{"compound": "CaRh2Si2", "space_group": "I4/mmm, tetragonal", "system": "Ga dopant on a Si site, on 1 of 10 sublattice sites", "method": "DFT-PBEsol", "electronic DOS in a window of about ±0.4 eV centered on the Fermi energy [states/eV per atom]": 0.350}
{"compound": "Cu4Al", "space_group": "P-3m1, trigonal", "system": "(0001) surface plane, 20.3 Å thick", "method": "HSE12s", "electronic DOS in a window of about ±0.2 eV centered on the Fermi energy [states/eV per atom]": 0.235}
{"compound": "AgAlSSe", "space_group": "I212121", "system": "Mg substituting for Al, 1 in 8", "method": "vdW-DF-cx", "remark": "doubtful: it includes the strain energy of another functional's geometry", "energy of substitution [eV]": 0.63}
{"compound": "Fe2Zr2CSi2", "space_group": "C2/m", "system": "(100) surface, 7.9 Å film", "method": "DFT (r2SCAN)", "remark": "doubtful", "vacuum work function [eV]": 3.95}
{"compound": "InAu2SnBi", "space_group": "C2/m", "system": "(010) surface, 8.9 Å film", "method": "hybrid DFT (HSE06)", "remark": "doubtful: it includes the strain energy of another functional's geometry", "surface energy σ [J/m2]": 0.47}
{"compound": "CuSbSe", "space_group": "Pmn21, orthorhombic", "system": "(100) surface plane, 7.7 Å thick", "method": "v2-sregTM", "electronic DOS in a window of about ±0.2 eV centered on the Fermi energy [states/eV per atom]": 0.302}
{"compound": "Pt3Ni5", "space_group": "P4/mmm, tetragonal", "system": "(110) surface plane, 3.8 Å thick", "method": "hybrid DFT (HSE06)", "magnetization M [μB per atom]": 0.76}
{"compound": "In7GaAsSb7", "space_group": "P1", "system": "neutral In vacancy (site 5 of 7), 48-atom cell, from the pure elements", "method": "DFT (r2SCAN)", "remark": "doubtful: it includes the strain energy of another functional's geometry", "energy of formation [eV]": 3.23}
{"compound": "tetragonal scheelite BiVO4", "space_group": "I41/a", "method": "TM", "E_form [eV atom⁻¹]": -2.05}
{"compound": "SrTlSCl", "space_group": "R3m, rhombohedral", "system": "neutral Cl vacancy defect, cell size N_atoms = 28", "method": "DFT (LDA)", "remark": "doubtful: the moment doesn't fit the electron count, so bands are partly filled on this k-mesh", "M_tot per cell [μ_B]": 0.750, "highest spin magnetic moment among all atomic sites [μ_B]": 0.015}
{"compound": "Ca3PBr2Cl", "space_group": "P4/mmm, tetragonal", "method": "mBEEF", "theoretical band gap E_g [eV]": 2.41}
{"compound": "ZrNb2WS8", "space_group": "Pmm2", "method": "GFN1-xTB (tight binding)", "remark": "doubtful: it relaxed to a cell whose proportions differ from the given one's by over 8%", "electronic DOS in a window of about ±0.4 eV centered on the Fermi energy [states/eV per atom]": 0.692}